First-principles data

## Cr5Si3 (space group I4/mcm)
r²SCAN results
maximum local magnetic moment: 2.34 Bohr magnetons
μ<sub>0M</sub>: 0.00 T
absolute spin polarisation at the Fermi level: 0.00 %
ferromagnetic stabilization energy relative to the lowest competing magnetic order: -91 meV per magnetic atom